Calculated properties

| compound | symmetry | system | method | remark | surface energy [J/m2] |
|---|---|---|---|---|---|
| ZrTiSi2 | No. 26 | (010) surface, d_slab = 5.1 Å | GGA-PBEsol | - | 2.50 |
| chalcopyrite CuInSe2 | - | (110) surface, d_slab = 6.2 Å | GGA-PBEsol | doubtful: it includes the strain energy of another functional's geometry | 0.39 |
| L12-ordered Au3Cu | - | (111) surface, d_slab = 9.2 Å | PET-MAD-S 1.6 (machine-learned potential) | - | 0.97 |
| BAlN2 | Pmn21 | (010) surface, 15.1 Å film | LDA | doubtful: it includes the strain energy of another functional's geometry | 6.14 |
| o-HfO2 | No. 29 | (100) surface, d_slab = 5.3 Å | SevenNet-l3i5 (machine-learned potential) | - | 1.04 |
| Cu2NiSn | No. 63 | (001) surface, d_slab = 8.6 Å | GGA-PBEsol | doubtful: it includes the strain energy of another functional's geometry | 1.33 |
| YNi2Si2 | I4/mmm | (100) surface, 5.9 Å film | PET-MAD-S 1.6 (machine-learned potential) | - | 1.91 |
| Ba2S3 | No. 109 | (110) surface, d_slab = 8.6 Å | GGA-PBE | - | 0.38 |
| Cu3Pt | No. 221 | (111) surface, d_slab = 8.5 Å | WC | doubtful: it includes the strain energy of another functional's geometry | 1.70 |
| AlCu | No. 187 | (11-20) surface, d_slab = 9.7 Å | vdW-DF-cx | doubtful: it includes the strain energy of another functional's geometry | 1.60 |
| TaNbP2 | No. 7 | (010) surface, d_slab = 9.4 Å | r²SCAN | doubtful: it includes the strain energy of another functional's geometry | 2.39 |
| MoRu3 | P63/mmc | (0001) surface, 10.7 Å film | GGA-PBE | - | 2.39 |
| FeNiB2 | No. 11 | (010) surface, d_slab = 9.0 Å | MACE-MPA-0 (machine-learned potential) | - | 2.58 |
| Ga3PAs2 | No. 44 | (010) surface, d_slab = 17.8 Å | GGA-PBEsol | - | 0.70 |
| Mg5Pb | No. 189 | (10-10) surface, d_slab = 19.3 Å | GGA-PBEsol | - | 0.83 |
| CrGeTe2 | No. 58 | (001) surface, d_slab = 8.1 Å | LDA | - | 0.62 |